DFT results

Within LAK on r²SCAN geometries, a Ga atom (bonded to 4 O; 3.88 Å from the defect) at an O vacancy holding one H (charge +1; as H on metal; the missing O was bonded to 2 Ga and 1 Zn; nearest metals Ga at 1.7 Å, Zn at 2.0 Å, Ga at 2.5 Å, Ga at 2.8 Å and Ga at 3.2 Å) in a-GaZnO (Ga:Zn = 5:1) (remark: such values missed their lab check; a learned potential made the glass) is found to have a quadrupole coupling C_Q of ⁷¹Ga of -21.6 MHz.
Within LAK on r²SCAN geometries, a Ga atom (bonded to 5 O; 3.28 Å from the defect) at an O vacancy (charge +2; the missing O was bonded to 1 In and 2 Ga; nearest metals Ga at 1.7 Å, Ga at 2.3 Å, In at 2.5 Å, Ga at 3.0 Å and Ga at 3.2 Å) in a-InGaO (In:Ga = 1:5) (remark: such values missed their lab check; a learned potential made the glass) is found to have a quadrupole coupling C_Q of ⁷¹Ga of 16.0 MHz.